DFT-r2SCAN predicts that NiPd3 in P-3m1 has a formation enthalpy of 0.0 eV/atom.